Calculated properties

NaAg3C2O6 (space group P-3m1, No. 164)
functional: RPBE
remark: doubtful: it includes the strain energy of another functional's geometry
mixing energy relative to Na2CO3 and Ag2CO3 in the P63/mmc structure: -11.27 meV per atom